We ran vdW-DF3-opt2 on Ti₆In₂O in P3̄m1 and found that its density of states within about 0.2 eV of the Fermi level is 1.111 states/eV per atom. We ran DFT-r2SCAN on the (010) facet of Sc₃TeSe in P2₁/m (7.8-Å-thick slab) and found that its density of states within about 0.2 eV of the Fermi level is 1.014 states/eV per atom. We ran DFT-PBEsol on the (010) facet of Y₆GeTe₃Se₂ in C2/m (18.6-Å-thick slab) and found that its density of states within about 0.2 eV of the Fermi level is 0.506 states/eV per atom. When the (001) facet of Sc₂As in P4/nmm (7.4-Å-thick slab) is calculated with DFT-HSE06, the density of states within about 0.2 eV of the Fermi level is 0.752 states/eV per atom. We ran DFT (LDA) on the (110) facet of CaZn in Pm3̄m (10.2-Å-thick slab) and found that its density of states within about 0.2 eV of the Fermi level is 0.852 states/eV per atom. When the (112̄0) facet of Pt₂CuZn in R3̄m (5.5-Å-thick slab) is calculated with r2SCAN+SOC, the density of states within about 0.2 eV of the Fermi level is 0.555 states/eV per atom. We ran DFT-HSE06 on the (110) surface of Rh2CuAl in Fm-3m (10.4 Å film) (remark: doubtful) and found that its density of states within about 0.2 eV of the Fermi level is 0.454 states/eV per atom. When the (100) facet of Ta₂WSi₂ in P4/mbm (13.1-Å-thick slab) is calculated with HISS, the density of states within about 0.2 eV of the Fermi level is 0.279 states/eV per atom. We ran DFT-HSE06 on a thin film exposing the (111) face of Hf₂Co₆B (about 9 Å thick, orientation given in the ordered crystal's axes, with iridium in place of the outermost cobalt) and found that its density of states within about 0.2 eV of the Fermi level is 0.382 states/eV per atom, its spin polarisation near the Fermi level is -19.43 % and its largest spin moment on one atom is 1.484 μB. We ran HSE06+D3(BJ) on AgGeSeS₂ in C2/m and found that its density of states within about 0.2 eV of the Fermi level is 0.518 states/eV per atom. When a thin film exposing the (110) face of Ag₃CuAl₂ (about 9 Å thick, orientation given in the ordered crystal's axes, with gold in place of the outermost silver) is calculated with DFT-HSE06 (remark: doubtful), the density of states within about 0.2 eV of the Fermi level is 0.230 states/eV per atom. When a thin film exposing the (100) face of LaIr₂Al₂ (about 8 Å thick, orientation given in the ordered crystal's axes, with gallium in place of the outermost aluminum) is calculated with DFT-PBEsol, the density of states within about 0.2 eV of the Fermi level is 0.553 states/eV per atom. When the (11-20) surface of Ta3W2Mo in P3m1 (6.8 Å film) is calculated with DFT-r2SCAN (remark: doubtful), the density of states within about 0.2 eV of the Fermi level is 0.936 states/eV per atom. When the (100) facet of NbRh₅ in Cmmm (7.7-Å-thick slab) is calculated with HISS, the density of states within about 0.2 eV of the Fermi level is 0.778 states/eV per atom. When a thin film exposing the (001) face of Y₅Ir₂ (approximately 7 Å thick, with Cu on the outermost Ir sites) is calculated with DFT-PBEsol, the density of states within about 0.2 eV of the Fermi level is 1.262 states/eV per atom. When the (010) surface of SrAg2InGa in Imm2 (6.7 Å film) is calculated with r2SCAN+SOC, the density of states within about 0.2 eV of the Fermi level is 0.429 states/eV per atom.